We ran PBEsol ΔSCF on r2SCAN+rVV10 geometries on a surface Mo atom (bonded to O and 10 Mo, and to O of the adsorbate; 1.1 Å below the adsorbate-free surface's top heavy atom) beside intact adsorbed Mo(CO)6 on Mo(110)-(2×1)-O (θ = 1/2, 3-fold hollow sites) (surface coverage 0.89 nm⁻²) (remark: its lab check passed, but had no case like this; at best metastable, as a reacted form is lower) and found that its BE(Mo 3d5/2) relative to the Fermi edge with single-line experimental calibration is 228.05 eV and its ΔBE(Mo 3d5/2) vs. the substrate peak is 0.16 eV.